Simulation summary

Task: estimate the r²SCAN result for a neutral Sc vacancy (VSc) in B-type Sc2O3 (4i site at (0.14, 0, 0.49), Sc-rich conditions).
Answer: formation energy E_f 12.77 eV

Q: What does r²SCAN give for a neutral Hg vacancy (VHg) in ordered Mg0.8Hg0.2S in R3m (Hg-rich)?
A: The formation energy E_f is 2.32 eV.